Calculated properties

Task: estimate the r²SCAN+rVV10 result for CeInSb2 in C2221.
Answer: calculated band gap 0.00 eV

Q: What does DFT (r2SCAN) give for Mg6Se5S in C2/m?
A: The formation energy is -1.49 eV/atom.

Task: estimate the r²SCAN+U result for rhombohedral lanthanum ferrite(10-14).
Answer: adsorption energy of CO on a metal or metalloid ion -0.32 eV

Q: What does DFT (r2SCAN) give for Gd3InO6 in R-3?
A: The elongation of the equilibrium shape is 1, the flatness of the equilibrium shape is 1.04, the share of the equilibrium shape on its main form of face is 34 %, the mean surface energy of the equilibrium shape is 1.27 J/m², the formation energy of a 5 nm particle is -3.095 eV per atom and the sphericity of the equilibrium shape is 0.93.